First-principles data

formula	space group	system	theory	work function [eV]
CaMg₄Au	Pmma	(1 0 0) slab, terminated by CaMgAu over Mg	r2SCAN	3.4
La3NiSi3	Imm2	(001) surface, ending in La over Si and Ni	r2SCAN	2.5
Ca5V3O12(O2)	P63/m	(10-11) surface, ending in half a plane of O over half a plane of Ca, 3 O (out of 4 O) and CaVO	r2SCAN	5.3
cubic Laves phase TaCr₂	-	(1 0 0) slab, terminated by Ta over 2 Cr	r2SCAN	4.0
Ta₄MoFe	P4/mmm	(1 0 0) slab, terminated by Ta₂Fe over Ta₂Mo	r2SCAN	3.8
Hf₃Cu₄Si₂	P-62m	(10-10) slab, terminated by HfCu₂ over Cu	r2SCAN	3.8
Sc₂RuInC	P4/mmm	(1 0 0) slab, terminated by ScIn over ScRuC	r2SCAN	3.9
Hf₂InN	P6₃/mmc	(0001) slab, terminated by In over Hf	r2SCAN	4.1
WNiP₂	P6₃/mmc	(0001) slab, terminated by P over W	r2SCAN	5.7
TlAgO₂	R-3m	(10-11) slab, terminated by a half-occupied layer of Tl over O	r2SCAN	5.0
MnInCr₄S₈	F-43m	(1 1 1) slab, terminated by Mn over 3 S	r2SCAN	6.0
γ-Cu₃Sn	Fm-3m	(1 0 0) slab, terminated by a half-occupied layer of Cu over CuSn	r2SCAN	4.5
Zr6CuO	P-1	(010) surface, ending in Zr over Zr and Zr	r2SCAN	3.6
chalcopyrite TlCuS₂	-	(0 0 1) slab, terminated by a half-occupied layer of TlCu over 2 S	r2SCAN	4.0
Cu3Al	P4/mmm	(100) surface, ending in 2 Cu over CuAl	r2SCAN	4.4
ZrNbC₂	R-3m	(0001) slab, terminated by a half-occupied layer of Zr over C	r2SCAN	3.2
Sr₂RhPdGa₄	Amm2	(0 0 1) slab, terminated by Sr over 2 Ga and Rh	r2SCAN	2.2
MoMnAs₂	Pmn2₁	(0 0 1) slab, terminated by As over Mo	r2SCAN	4.8
ScCoSi	Pnma	(0 0 1) slab, terminated by Sc over Si	r2SCAN	2.8
Mo5B2P	I4/mcm	(101) surface, ending in half a plane of Mo over B	r2SCAN	4.4
ErNi₄Au	F-43m	(1 1 0) slab, terminated by ErNi₂Au over 2 Ni	r2SCAN	3.8
SrCu9Sn4	I4/mcm	(110) surface, ending in Sn over Cu	r2SCAN	4.5
NiCu₂Zn₅	I4/mmm	(0 0 1) slab, terminated by NiZn over 2 Zn	r2SCAN	4.4
Sr₃CaFe₄O₁₂	Amm2	(1 0 0) slab, terminated by Sr₂O₂ over Fe₂O₃	r2SCAN	2.8